Task: estimate the PBEsol result for SnGeS3Se (P1, #1) (-1.5% biaxial strain in the (001) plane) (remark: doubtful).
Answer: hole effective mass (harmonic mean over directions) 0.497 m_0

Q: What does PBEsol give for PbBi2TiO6 (R3, #146) (+2% biaxial strain in the (0001) plane) (remark: doubtful)?
A: The hole effective mass (harmonic mean over directions) is 0.886 m_0.